Simulation summary

compound & case & method & remark & result \\
\hline
T-phase (P42/nmc) ZrO$_{2}$ (001) film with 6 layers of metal ions and vacuum on both sides & planes indexed using lattice constants 3.6, 3.6, 5.2 Å, after adsorption of 1 H$_{2}$O on each face of the 26 Å² cell & r2SCAN+rVV10 & not checked against measurements; the film left that phase as it relaxed, and what it became depends on the search; sensitive to the arrangement of H; the k-mesh can miss a band edge & mean ionization potential (IP) of the top and bottom surfaces 7.13 eV; E$_{vac}$ − E$_{CBM}$ averaged over both faces 2.69 eV; calculated electronic band gap (counting any surface states) 4.44 eV \\
isolated slab with 3 metal-atom layers built from bulk Fm-3m HfO$_{2}$ in the (111) orientation & uncovered surfaces, symmetry kept fixed & r2SCAN+rVV10 & not checked against measurements; keeps its phase only while its symmetry is held; the k-mesh can miss a band edge & mean ionization potential (IP) of the top and bottom surfaces 7.23 eV; E$_{vac}$ − E$_{CBM}$ averaged over both faces 2.53 eV; calculated electronic band gap (counting any surface states) 4.70 eV \\
freestanding Hf$_{0.5}$Zr$_{0.5}$O$_{2}$ membrane with (001) faces and 4 cation layers, derived from the polar oIII polymorph (Pca2_1) & spontaneous polarization along c, Hf and Zr on alternating atomic planes, 1 F⁻ per 26 Å² added at the positive surface with an equal number of O exchanged for F at the negative one & r2SCAN+rVV10 & not checked against measurements; the k-mesh can miss a band edge & IP of the P+ surface 6.37 eV; IE of the P⁻ face 7.38 eV; EA (positive polar face) 2.68 eV; electron affinity of the negative polar surface 3.69 eV; calculated electronic band gap (counting any surface states) 3.69 eV \\